crystal & space group & functional & mean bond length between the In site and its 5 nearest neighbours [Å] \\
\hline
InSb$_3$STe$_2$Se$_3$ & Cm & PBE+D3(BJ) & 2.797 \\
Cd$_3$In$_2$SiO$_8$ & Cm & LDA & 2.079 \\